HSE06 hybrid DFT predicts that the manganese-tin pair (Mn_Ga–Sn_Ga) in gallium(III) nitride (charge +1, spin 2, about C1 symmetry, nucleus: Ga with 4 N at 1.94 to 1.96 Å, 3.16 Å from the atom with the most spin) has a ⁶⁹Ga nuclear quadrupole coupling eQV_zz/h of 6.06 MHz, an EFG asymmetry (V_xx − V_yy)/V_zz of 0.80, a ∫(ρ↑ − ρ↓) dV over the atom's Voronoi cell of 0.010 electrons, a site-projected net spin of s character (PAW sphere) of 0.004 electrons, a p-orbital spin population in the atom's PAW sphere of 0.007 electrons and an integrated d spin density inside the atomic PAW sphere of 0.001 electrons.